DFT results

[rev-vdW-DF2 on r2SCAN+rVV10 geometries] one Pt adatom on freestanding perfect 1H-WSe2 monolayer with the in-plane lattice expanded by 6% biaxially (remark: not checked against measurements): Eb for penetration through the sheet, from the most stable site = 1.09 eV
[r2SCAN+rVV10] clean wurtzite ZnO(10-10), O atom (in CHO2; bonded to C, and to Zn of the surface; one of 2 alike) of reacted HCOOH (split into CHO2 (on Zn) and H (on O)), at a coverage of 0.75/nm² (remark: other products may be lower): O–C bond length = 1.25 angstrom, adsorbate–substrate bond distance d(O–Zn) = 1.98 angstrom, Δz above the uppermost heavy atom of the adsorbate-free surface = 1.8 angstrom
[rev-vdW-DF2] hydroxylated (101) face of α-cristobalite SiO2 with 4.9 OH nm⁻² present as single silanols, band of the O-H stretch of weakly hydrogen-bonded OH bonded to Si and Zn (one mode per cell) at the reacting site before the step Zn-O-H* + HfCl4 → Zn-O-HfCl3* + HCl (earlier: ZnMe2 binds at O-H and loses Me as CH4, then H2O replaces the grafted group's Me with OH, releasing CH4), lateral cell size 1.6 nm²: mean length of the bonds involved in the stretch = 0.982 angstrom
[HSE06 on r2SCAN geometries] hexagonal CdS (cadmium(II) sulfide) (P63mc, no. 186), wurtzite, uniaxial tension along [0001], all other stress components relaxed (remark: on a coarse k-mesh that may miss the band edges): Eg at the highest stress reached with r2SCAN = 1.31 eV
[ωB97M-V//ωB97X-D3(BJ)] pre-reactive complex for the protonolysis reaction Mo(OH)2Cl2 + H2O → Mo(OH)3Cl + HCl in the gas phase, triplet state (remark: not checked against measurements): H_rel (298 K, separated reactants as zero) = -92.9 kJ mol⁻¹
[HSE06 ΔSCF on r2SCAN+rVV10 geometries] hydroxylated monoclinic HfO2(001) surface (7.6 bridging OH/nm²), F atom (bonded to N; one of 3 alike) of intact adsorbed NF3, at a coverage of 0.95/nm² (remark: not checked against measurements; at best metastable, as a reacted form is lower; less sure, as electrons probably drifted into a level that the hole pulls down): F 1s binding energy shift relative to F bonded to N in gas-phase NF3 = -1.03 eV
[hybrid DFT (HSE06)] interstitial H near the interfaces of ZrO2 on an interfacial SiO2 layer on Si(001), 2.0 Å into amorphous ZrO2 from interface 3 (the second SiO2/ZrO2 interface), bonded to 1 O at charge +1 and to 2 Zr at charge -1 (remark: one site in one model; not converged with the cell's size; its depth differs with its charge; this method missed its lab check; includes rebonding): configuration coordinate displacement ΔQ for the +1/-1 transition = 10.3 amu^½ Å
[r2SCAN-D4/SMD//B3LYP-D4] aqueous Al-O scission with HCl as the etching species (Al(OH)2(H2O)-OAl(OH)2(H2O) cluster for Al2O3), 3 additional explicit water molecules, 1 M preassociated etchant, incoming ligand binds to the metal first (remark: this method missed its lab check; the change with temperature is unreliable; the vibrations don't confirm a saddle; the metal has fewer neighbors than in many solids, so may react far more easily than its film; the metal may hold too few waters; ωB97M-V's barriers on metals are below measured ones; forms with a further bridge, which can be much lower, were left out): log₁₀(k_TST/s⁻¹) per bond (80 °C, [preassociated etchant] = 1 M) = 4.9